DFT results

Within r²SCAN, Hf3 Ir2 Y1 (space group #26) is found to have an average Bader charge of Y of 1.57 e, an average Bader charge of Hf of 1.44 e and an average Bader charge of Ir of -2.95 e.

Cr1 Ge1 Mo1 O6 (space group #102) was studied in r2SCAN+U, where its number of electrons in occupied 3d states per Cr atom equals 4.0, its occupied Cr 3d band centre relative to the VBM equals -2.34 eV, its number of electrons in occupied 4s states per Ge atom equals 0.6, its occupied Ge 4s band centre relative to the VBM equals -8.44 eV, its number of electrons in occupied 4p states per Ge atom equals 0.9 and its occupied Ge 4p band centre relative to the VBM equals -5.78 eV.

Ba4Nb3O12 (space group P63mc) was studied in r²SCAN, where its Ba 5d projected DOS at the Fermi level (states/eV per Ba atom) equals 0.028, its Nb 4d projected DOS at the Fermi level (states/eV per Nb atom) equals 0.003 and its O 2p projected DOS at the Fermi level (states/eV per O atom) equals 0.53.

Cu1 Fe1 Pt1 (space group #11) was studied in r²SCAN, where its stiffness coefficient c44 equals 45.2 GPa, its stiffness coefficient c55 equals 72.7 GPa, its stiffness coefficient c66 equals 29.0 GPa, its stiffness coefficient c15 equals -2.2 GPa, its stiffness coefficient c25 equals 9.5 GPa and its stiffness coefficient c35 equals -0.4 GPa.